Simulation summary

Within DFT-r2SCAN, a (11-20)-oriented surface of Ni<sub>2</sub>Ga<sub>2</sub>Al (P-3m1) (slab thickness = 8.0 Å) is found to have a N(E) within ~0.2 eV of E<sub>F</sub> of 0.397 states/eV per atom.
Within rVV10, a freestanding sheet of HfTiS<sub>2</sub>Se<sub>2</sub> (Pm) (number of layers: 3) is found to have a N(E) within ~0.2 eV of E<sub>F</sub> of 0.115 states/eV per atom.
A (110)-oriented surface of Ba<sub>3</sub>Ca (P4/mmm) (slab thickness = 13.5 Å) was studied in DFT-r2SCAN, where its N(E) within ~0.2 eV of E<sub>F</sub> equals 1.511 states/eV per atom.
A (110) slab of ZnAl<sub>3</sub> (slab thickness ca. 8 Å, Miller indices {100} referred to the underlying cubic lattice) was studied in DFT-PBEsol, where its N(E) within ~0.2 eV of E<sub>F</sub> equals 0.446 states/eV per atom.
Within DFT-r2SCAN, the (100) surface of Sc5Bi (Cmmm) (6.7 Å film) is found to have a N(E) within ~0.2 eV of E<sub>F</sub> of 1.661 states/eV per atom.
Within DFT (LDA), a (110)-oriented surface of Sc<sub>4</sub>RhPd<sub>3</sub> (P4/mmm) (slab thickness = 11.3 Å) (remark: doubtful) is found to have a N(E) within ~0.2 eV of E<sub>F</sub> of 0.674 states/eV per atom.
The (001) surface of Ta6Cr5Mn (Immm) (6.5 Å film) was studied in r²SCAN+rVV10, where its N(E) within ~0.2 eV of E<sub>F</sub> equals 0.818 states/eV per atom and its maximum local spin moment equals 2.508 μB.
A (11-20)-oriented surface of LuAgSn (P6<sub>3</sub>mc) (slab thickness = 9.2 Å) was studied in r²SCAN+SOC, where its N(E) within ~0.2 eV of E<sub>F</sub> equals 0.181 states/eV per atom.